DFT results

Calculations on NaCuMnSe2S (Cmcm, orthorhombic) with r²SCAN yield a mean net atomic charge of Na from Bader analysis of 0.87 e, a mean net atomic charge of Cu from Bader analysis of 0.48 e, a mean net atomic charge of Mn from Bader analysis of 1.22 e, a mean net atomic charge of Se from Bader analysis of -0.81 e and a mean net atomic charge of S from Bader analysis of -0.94 e.
With r²SCAN+rVV10, we obtain for Tl3In3SnI8 (R-3m) a mean net atomic charge of Tl from Bader analysis of 0.58 e, a mean net atomic charge of In from Bader analysis of 0.64 e, a mean net atomic charge of Sn from Bader analysis of 0.99 e and a mean net atomic charge of I from Bader analysis of -0.58 e.
Calculations on Ca2RuRhGe2 (P-4m2) with r²SCAN yield a mean net atomic charge of Ca from Bader analysis of 1.35 e, a mean net atomic charge of Ru from Bader analysis of -0.64 e, a mean net atomic charge of Rh from Bader analysis of -0.78 e and a mean net atomic charge of Ge from Bader analysis of -0.64 e.
Calculations on HfPdCu (P4/nmm, tetragonal) with r²SCAN yield a mean net atomic charge of Hf from Bader analysis of 1.68 e, a mean net atomic charge of Pd from Bader analysis of -1.04 e and a mean net atomic charge of Cu from Bader analysis of -0.64 e.
With r²SCAN, we obtain for Sr3Ag9Zn2 (Immm) a mean net atomic charge of Sr from Bader analysis of 1.40 e, a mean net atomic charge of Ag from Bader analysis of -0.47 e and a mean net atomic charge of Zn from Bader analysis of 0.03 e.
Calculations on AlTiTaO6 (P42nm, tetragonal) with r²SCAN yield a mean net atomic charge of Al from Bader analysis of 2.60 e, a mean net atomic charge of Ti from Bader analysis of 2.39 e, a mean net atomic charge of Ta from Bader analysis of 3.06 e and a mean net atomic charge of O from Bader analysis of -1.34 e.
With r²SCAN, we obtain for Y6C3SeS2 (C2/m) a mean net atomic charge of Y from Bader analysis of 1.87 e, a mean net atomic charge of C from Bader analysis of -2.29 e, a mean net atomic charge of Se from Bader analysis of -1.41 e and a mean net atomic charge of S from Bader analysis of -1.48 e.
With r²SCAN+rVV10, we obtain for BaSr2Pt (Cmcm) a mean net atomic charge of Ba from Bader analysis of 0.74 e, a mean net atomic charge of Sr from Bader analysis of 0.81 e and a mean net atomic charge of Pt from Bader analysis of -2.37 e.
With r²SCAN, we obtain for MgPtGa (P63/mmc, hexagonal) a mean net atomic charge of Mg from Bader analysis of 1.63 e, a mean net atomic charge of Pt from Bader analysis of -1.86 e and a mean net atomic charge of Ga from Bader analysis of 0.23 e.
Calculations on Cu3MgV4O14 (P1, triclinic) with r²SCAN+U yield a mean net atomic charge of Cu from Bader analysis of 1.32 e, a mean net atomic charge of Mg from Bader analysis of 1.77 e, a mean net atomic charge of V from Bader analysis of 2.31 e and a mean net atomic charge of O from Bader analysis of -1.07 e.
With r²SCAN+rVV10, we obtain for ordered Mg0.5Cd0.5Te (Amm2, orthorhombic) a mean net atomic charge of Mg from Bader analysis of 1.61 e, a mean net atomic charge of Cd from Bader analysis of 0.54 e and a mean net atomic charge of Te from Bader analysis of -1.08 e.
With r²SCAN, we obtain for Pb2Pd(SeO3)2Cl2 (P21/c, monoclinic) a mean net atomic charge of Pb from Bader analysis of 1.49 e, a mean net atomic charge of Pd from Bader analysis of 0.82 e, a mean net atomic charge of Se from Bader analysis of 2.04 e, a mean net atomic charge of Cl from Bader analysis of -0.56 e and a mean net atomic charge of O from Bader analysis of -1.13 e.
Calculations on Cs2CeP2S7 (C2, monoclinic) with r²SCAN+rVV10 yield a mean net atomic charge of Cs from Bader analysis of 0.83 e, a mean net atomic charge of Ce from Bader analysis of 1.93 e, a mean net atomic charge of P from Bader analysis of 1.49 e and a mean net atomic charge of S from Bader analysis of -0.94 e.
Calculations on LaNiSi3 (I4mm, tetragonal) with r²SCAN yield a mean net atomic charge of La from Bader analysis of 1.50 e, a mean net atomic charge of Ni from Bader analysis of -0.74 e and a mean net atomic charge of Si from Bader analysis of -0.25 e.
With r²SCAN, we obtain for brezinaite (Cr3S4) (C2/m) a mean net atomic charge of Cr from Bader analysis of 1.34 e and a mean net atomic charge of S from Bader analysis of -1.00 e.
With r²SCAN+rVV10, we obtain for CsRbGeTe2Se (C2/m, monoclinic) a mean net atomic charge of Cs from Bader analysis of 0.78 e, a mean net atomic charge of Rb from Bader analysis of 0.80 e, a mean net atomic charge of Ge from Bader analysis of 0.71 e, a mean net atomic charge of Te from Bader analysis of -0.75 e and a mean net atomic charge of Se from Bader analysis of -0.79 e.
With r²SCAN, we obtain for LaAg4Al2 (I4/mmm, tetragonal) a mean net atomic charge of La from Bader analysis of 1.53 e, a mean net atomic charge of Ag from Bader analysis of -0.71 e and a mean net atomic charge of Al from Bader analysis of 0.65 e.
Calculations on BaMgAg2 (R-3m, rhombohedral) with r²SCAN yield a mean net atomic charge of Ba from Bader analysis of 1.21 e, a mean net atomic charge of Mg from Bader analysis of 1.32 e and a mean net atomic charge of Ag from Bader analysis of -1.26 e.
With r²SCAN, we obtain for Ca2Cu4SnGe3 (P-4m2, tetragonal) a mean net atomic charge of Ca from Bader analysis of 1.41 e, a mean net atomic charge of Cu from Bader analysis of -0.30 e, a mean net atomic charge of Sn from Bader analysis of 0.01 e and a mean net atomic charge of Ge from Bader analysis of -0.54 e.
Calculations on Y2Pd9Zn (P4/mmm, tetragonal) with r²SCAN yield a mean net atomic charge of Y from Bader analysis of 1.74 e, a mean net atomic charge of Pd from Bader analysis of -0.45 e and a mean net atomic charge of Zn from Bader analysis of 0.55 e.
With r²SCAN, we obtain for MgTi5Zn6 (Immm, orthorhombic) a mean net atomic charge of Mg from Bader analysis of 1.54 e, a mean net atomic charge of Ti from Bader analysis of 0.99 e and a mean net atomic charge of Zn from Bader analysis of -1.08 e.
With r²SCAN, we obtain for La7Ni5In6Ge3 (P-6, hexagonal) a mean net atomic charge of La from Bader analysis of 1.38 e, a mean net atomic charge of Ni from Bader analysis of -0.76 e, a mean net atomic charge of In from Bader analysis of -0.43 e and a mean net atomic charge of Ge from Bader analysis of -1.11 e.
With r²SCAN, we obtain for KCu4As2 (R-3m, rhombohedral) a mean net atomic charge of K from Bader analysis of 0.77 e, a mean net atomic charge of Cu from Bader analysis of 0.14 e and a mean net atomic charge of As from Bader analysis of -0.67 e.
Calculations on RbCdFeCl5 (C2/c, monoclinic) with r²SCAN+U+rVV10 yield a mean net atomic charge of Rb from Bader analysis of 0.87 e, a mean net atomic charge of Cd from Bader analysis of 1.24 e, a mean net atomic charge of Fe from Bader analysis of 1.33 e and a mean net atomic charge of Cl from Bader analysis of -0.69 e.